DFT results

| Crystal | Space group | System | Theory | Remark | Result |
|---|---|---|---|---|---|
| MnNi$_{5}$ | P-6m2 | - | r²SCAN | - | average volume per atom 11.1 Å³/atom |
| Cs2KInBr2Cl2 | P2/m | - | DFT-LDA | - | hole effective mass (harmonic mean over directions) 0.988 m0 |
| IKO$_{6}$Pt | P312 | (11-20) biaxial strain, ε = +0.75% | r²SCAN | - | strain component in the direction normal to (11-20) -0.475 % |
| BiHf$_{2}$NaO$_{6}$ | Imm2 | ε = +2% along [001], all other strain components zero | HISS+SOC | - | lowest zone-center optical phonon frequency (negative if imaginary) 52.31 cm⁻¹ |
| bulk Janus 3R-MoSSe | - | - | PET-OMat-S+D3(BJ) (machine-learned potential) | - | average volume per atom 18.5 Å³/atom |
| O$_{2}$Se$_{2}$SnSr$_{2}$ | C2/m | - | GGA-PBEsol | - | ε$_{s}$ 18.0 |
| Y4ScAlN6 | C2/m | - | HSE | - | density 5.412 g cm⁻³; ⟨d$_{NN}$⟩ 2.272 Å; cell length a 5.813 Å; unit-cell parameter b 9.933 Å; lattice constant c 5.812 Å; conventional unit-cell parameter β 110.7 ° |
| AgO$_{4}$PbSc | I-4 | - | WC | doubtful: it relaxed to a cell whose proportions differ from the given one's by over 8%; without LO-TO splitting | highest optical phonon frequency at Γ 632 cm⁻¹ |